DFT results

According to MACE-MPA-0 (machine-learned potential), the (11-20) N2SiW surface in P3m1 (film thickness 5.8 Å) has a surface energy per unit area of 1.8 J/m2.
At the PBEsol+D3(BJ) level, the (11-20) Ge2PbSi surface in R3m (film thickness 10.4 Å) (remark: doubtful: it includes the strain energy of another functional's geometry) shows a surface energy per unit area of 0.9 J/m2.
According to PBE, the (10-10) Mg6S3SeTe2 surface in P31m (film thickness 6.4 Å) has a computed band gap of 2.7 eV.
According to PET-OMat-S (machine-learned potential), Al3IrNiRh in P4mm has a mean atomic volume of 13 Å³ per atom.
At the LDA level, NbS3Se5W3 in Pm shows a mean atomic volume of 19 Å³ per atom.
At the MACE-MPA-0 (machine-learned potential) level, AgCl6Cs2In double perovskite in Fm-3m shows a formation energy from the elements of -1.5 eV atom⁻¹.
According to PBE, MgZnF4 in Cmmm has a cell parameter a of 6.702 Å, a b-axis length of 6.725 Å, a c of 3.134 Å, a mass per unit volume of 3.895 g/cm3, an average distance from each atom to its closest neighbor of 2.025 Å and a minimum interatomic distance of 2.011 Å.
According to LDA, a neutral Ta vacancy (V_{Ta}) in SnTa3 in Pm-3n (32-atom supercell, Sn-rich conditions) has a defect formation energy of 2.0 eV.
According to HSE06, AgCo2NaO4 in C2/m has a computed direct gap Eg,dir of 3.344 eV.
At the PET-OMAD-S (machine-learned potential) level, a neutral O vacancy (V_{O}) in O2Sn in P3221 (27-atom supercell, Sn-rich conditions) shows a defect formation energy of 0.2 eV.
According to PBE, an As-on-Si substitution (As_{Si}) (site 1 of 4) in PdPt3Si4 in Pm (12.5% As-doped) has a density of states N(E) averaged over approximately EF ± 0.4 eV of 0.308 states/eV per atom.
At the PBEsol level, the (110) B2 CoFe surface in Pm-3m (film thickness 5.9 Å) shows a surface energy per unit area of 2.7 J/m2.
At the PBE+D3(BJ) level, a neutral In-on-Te antisite (next to 3 Ga) in InGaTe2 in P-6m2 (32-atom cell) (remark: doubtful: the moment doesn't fit the electron count, so bands are partly filled on this k-mesh) shows a total spin magnetic moment of the cell of 0.556 μ_B and a maximum local spin moment of 0.049 μ_B.
According to PBEsol, neutral H at an interstitial site (H_{i}) in tetragonal gamma-AlLiO2 (periodic cell with 32 atoms) has a largest displacement magnitude among host-lattice atoms of 0.353 Å.
At the PBEsol level, the (110) AlN surface in Fm-3m (film thickness 4.3 Å) shows a surface energy per unit area of 3.7 J/m2.
In the lab, Ni3Sn2 (NiAs type, P63/mmc) shows a formation enthalpy of -46.05 kcal/mol (298 K). According to LDA, orthorhombic Ni3Sn2 (remark: doubtful: it includes the strain energy of another functional's geometry) has a formation energy from the elements of -0.2 eV atom⁻¹.